Simulation summary

GW (G₀W₀@PBE) predicts that SrTiO3 (P4mm) (at 6 GPa) has a calculated band gap Eg of 3.40 eV. In experiments on SrTiO3 (perovskite, Pm-3m) at ambient pressure, the band gap is 3.26 eV.
PBE+D3(BJ) gives orthorhombic B4N3As (Pmm2) an average volume per atom of 10.9 Å³ per atom.
GGA-PBE predicts that trigonal Ge2As2Te5 (P-3m1) has a hole effective mass (harmonic mean over directions) of 0.068 m_0.
DFT-LDA predicts that IrNiSi (F-43m) (remark: doubtful: the cell is unstable against strain in DFT) has an elastic stiffness coefficient c11 of 236.3 GPa, an elastic stiffness coefficient c12 of 231.9 GPa and an elastic stiffness coefficient c44 of -36.40 GPa.
GGA-PBEsol predicts that Sn3S2Se (Immm) (-3% biaxial strain in the (100) plane) has a lattice parameter a of 4.207 Å, a unit-cell parameter b of 5.640 Å, a c of 11.93 Å, a crystallographic density Dx of 5.855 g/cc, a mean NN distance of 2.821 Å and a shortest S–X distance (X in the first shell) of 2.822 Å.
TPSS gives LuGaO3 (P63/mmc) (remark: doubtful) an average volume per atom of 12.0 Å³ per atom.
GGA-PBEsol gives BN (P63/mmc) (+1.2% biaxial strain in the (0001) plane) (remark: doubtful) a hole effective mass (harmonic mean over directions) of 1.129 m_0.
GGA-PBE gives In2Ga2SeTe3 (Fmm2) (-3% biaxial strain in the (100) plane) a strain energy Es of 8.089 meV/atom and an average of the two in-plane principal stresses (tension taken as positive) of -1.480 GPa.